Computed values

Formula	Symmetry	Case	Theory	Remark	Result
rocksalt magnesium monoxide	-	substitutional gallium on the magnesium site, total spin moment of 1 μB in the 0 charge state and 0 μB in the -1 charge state	HSE	one charge is never the lowest (negative U); such values missed their lab check	emission linewidth at 0 K for hole capture by the -1 charge state 0.75 eV
monoclinic hafnium(IV) oxide	P21/c	substitutional silicon on the hafnium site paired with substitutional tungsten on the hafnium site, total spin moment of 1 μB in the +1 charge state and 2 μB in the 0 charge state, with a metastable structure in the +1 charge state	HISS	such values missed their lab check	spectral width of the emission at T = 0 K (e⁻ capture, initial q = +1) 0.57 eV
A-type lanthanum sesquioxide	-	substitutional nitrogen on the oxygen site, total spin moment of 1 μB in the 0 charge state and 0 μB in the -1 charge state	r²SCAN	the host also self-traps holes; such values missed their lab check	emission linewidth at 0 K for hole capture by the -1 charge state 0.41 eV
β-gallium sesquioxide	-	substitutional nitrogen on the oxygen site paired with a vacant gallium site, mean bond lengths 1.84 Å to the 4 O neighbours of the Ga site and 1.87 Å to the 3 Ga neighbours of the O site, net magnetization 1 μB at charge -1 and 0 μB at charge -2, metastable configuration of charge -2	HSE	one charge is never the lowest (negative U); the host also self-traps holes; such values missed their lab check	emission linewidth at 0 K for hole capture by the -2 charge state 0.51 eV
α-aluminum(III) oxide	-	substitutional fluorine on the oxygen site paired with a vacant oxygen site, total spin moment of 0 μB in the -1 charge state and 1 μB in the -2 charge state	DD-r2SCAN	a lower electronic state was found; the same atoms are lower as another defect; such values missed their lab check	emission linewidth at 0 K for hole capture by the -2 charge state 0.74 eV
β-Si3N4	P63/m	Si on N's site next to interstitial H, on the N site with 3 Si neighbours at a mean 1.74 Å, net spin 1 μB at charge -1 and 0 μB at charge -2, in a metastable form at charge -2	HSE	one charge is never the lowest (negative U); the pair isn't bound at some charges; such values missed their lab check	emission linewidth at 0 K for hole capture by the -2 charge state 0.54 eV
zincblende boron monoarsenide	-	substitutional copper on the boron site, total spin moment of 1 μB in the -1 charge state and 0 μB in the -2 charge state	r²SCAN	such values missed their lab check	spectral width of the emission at T = 0 K (e⁻ capture, initial q = -1) 0.11 eV; emission linewidth at 0 K for hole capture by the -2 charge state 0.08 eV
rhombohedral LaAlO3	R-3c	N on O's site, net spin 1 μB at charge 0 and 0 μB at charge -1	DD-r2SCAN	such values missed their lab check	spectral width of the emission at T = 0 K (e⁻ capture, initial q = 0) 0.53 eV; emission linewidth at 0 K for hole capture by the -1 charge state 0.50 eV
wurtzite ZnO	P63mc	Ag on Zn's site next to a vacancy of Zn, net spin 2 μB at charge +1 and 1 μB at charge 0	HISS	the spin is unsure; a lower electronic state was found; such values missed their lab check	spectral width of the emission at T = 0 K (e⁻ capture, initial q = +1) 0.45 eV
wurtzite gallium mononitride	P63mc	substitutional manganese on the gallium site paired with an interstitial hydrogen atom, total spin moment of 4 μB in the +1 charge state and 5 μB in the 0 charge state	r²SCAN	such values missed their lab check	spectral width of the emission at T = 0 K (e⁻ capture, initial q = +1) 0.44 eV
HfSiO4	I41/amd	Sn on Hf's site, net spin 0 μB at charge 0 and 1 μB at charge -1	DD-r2SCAN	one charge is never the lowest (negative U); such values missed their lab check	spectral width of the emission at T = 0 K (e⁻ capture, initial q = 0) 0.70 eV; emission linewidth at 0 K for hole capture by the -1 charge state 0.67 eV
4H-carborundum	-	substitutional scandium on the silicon site paired with substitutional vanadium on the silicon site, kk configuration on Si sites, total magnetic moment 1 μ_B for q = -1 and 2 μ_B for q = -2	DD-r2SCAN	the pair isn't bound at some charges; such values missed their lab check	emission linewidth at 0 K for hole capture by the -2 charge state 0.43 eV
diamond cubic elemental silicon	-	substitutional tin paired with an interstitial fluorine atom, total spin moment of 1 μB in the 0 charge state and 0 μB in the -1 charge state, with a metastable structure in the 0 charge state	HSE	one charge is never the lowest (negative U); such values missed their lab check	spectral width of the emission at T = 0 K (e⁻ capture, initial q = 0) 0.17 eV
bromellite (beryllium monoxide)	-	interstitial hydrogen atom, total spin moment of 0 μB in the +1 charge state and 1 μB in the 0 charge state, with a metastable structure in the 0 charge state	DD-r2SCAN	one charge is never the lowest (negative U); such values missed their lab check	emission linewidth at 0 K for hole capture by the 0 charge state 1.24 eV
wurtzite AlN	P63mc	As on N's site, net spin 1 μB at charge +1 and 0 μB at charge 0	HISS	such values missed their lab check	spectral width of the emission at T = 0 K (e⁻ capture, initial q = +1) 0.57 eV; emission linewidth at 0 K for hole capture by the 0 charge state 0.51 eV
hafnium zirconate	Pc	substitutional tantalum on the hafnium site paired with an interstitial hydrogen atom, total spin moment of 0 μB in the +2 charge state and 1 μB in the +1 charge state	r²SCAN	one charge is never the lowest (negative U); the pair isn't bound at some charges; the host also self-traps holes; such values missed their lab check	emission linewidth at 0 K for hole capture by the +1 charge state 0.52 eV